Computed values

* non-crystalline SiO2, one Xe atom, closest guest–host pair Xe···O at 2.79 Å, in one cell's bottleneck, bounded by a ring of 8 Si plus 8 O and centred 2.06 Å from the nearest atom of the glass without the guest: PBE0-D3(BJ) on r2SCAN+rVV10 geometries (remark: not checked against measurements; a learned potential made the glass) barrier to permeation (highest point of the easiest path through the glass, relative to the free gas) 2.34 eV, barrier to diffusion (highest point of the easiest path through the glass, relative to the lowest site) 2.66 eV